Computed values

Bi₃AlO₆ (space group #146) by MACE-MPA-0 (machine-learned potential) → lowest zone-center optical phonon frequency (negative if imaginary) 68.86 1/cm
ScGaN2 (space group R3m) by DFT (PBE) → lowest zone-center optical phonon frequency (negative if imaginary) 126.3 1/cm, mean electronic dielectric constant ε$_∞$ 6.711, long-wavelength refractive index n$_∞$ averaged over polarisation directions 2.591, Δn (n$_e$ − n$_o$) -0.081
Ag$_3$Bi$_2$SbTe$_6$ (space group P$\bar{3}$m1) by SevenNet-l3i5 (machine-learned potential) → lowest zone-center optical phonon frequency (negative if imaginary) -31.30 1/cm
AgBiO$_2$ (space group R$\bar{3}$m) by PET-OMat-S+D3(BJ) (machine-learned potential) → lowest zone-center optical phonon frequency (negative if imaginary) 45.57 1/cm
SnSi3C2Ge2 (space group Cmm2) by PET-MAD-S 1.6 (machine-learned potential) (remark: doubtful: it relaxed to a cell whose proportions differ from the given one's by over 8%) → lowest zone-center optical phonon frequency (negative if imaginary) 109.6 1/cm
brucite (H$_2$MgO$_2$), sheared by +6.75% between the [0001] and [1$\bar{1}$00] axes by DFT-LDA → lowest zone-center optical phonon frequency (negative if imaginary) 180.8 1/cm
manganese(II) selenide (space group P6$_3$/mmc) by MACE-MPA-0 (machine-learned potential) → lowest zone-center optical phonon frequency (negative if imaginary) 106.4 1/cm
CoFe$_6$ (space group C2/m) by EAM (force field) → lowest zone-center optical phonon frequency (negative if imaginary) 101.0 1/cm
AlCu (space group P$\bar{6}$m2), uniaxial strain ∥ [0001]: -0.75% by DFT (PBE) → lowest zone-center optical phonon frequency (negative if imaginary) 175.2 1/cm
Co$_3$Fe$_2$Ni$_3$ (space group R$\bar{3}$m) by PET-OMat-S (machine-learned potential) → lowest zone-center optical phonon frequency (negative if imaginary) 97.38 1/cm
CaNiO$_2$ (space group R$\bar{3}$m) by MACE-MPA-0 (machine-learned potential) → lowest zone-center optical phonon frequency (negative if imaginary) 168.2 1/cm
Mn2Fe2PdNi11 (space group Amm2) by SevenNet-l3i5 (machine-learned potential) → lowest zone-center optical phonon frequency (negative if imaginary) 107.0 1/cm